Computed values

Q: What does vdW-DF2 give for monoclinic MoSSe (Cm) (+1.5% biaxial strain in the (100) plane, other dimensions held)?
A: The electron band mass is 0.71 m₀.

Q: What does RPBE give for TiSiC2 (P3m1) (-0.75% biaxial strain in the (0001) plane)?
A: The electron band mass is 0.27 m₀.

Q: What does r2SCAN meta-GGA give for tetragonal ordered Hf0.5Ti0.5O2 (I-4m2) (+2.4% biaxial strain in the (001) plane)?
A: The electron band mass is 0.81 m₀.

Q: What does PBE+U give for trigonal Zn3Cd2MgSe6 (P31m)?
A: The electron band mass is 0.13 m₀.